DFT results

formula  symmetry  theory  lowest zone-center optical phonon frequency (negative if imaginary) [cm-1]
MoPt2  #139  GAM  140.6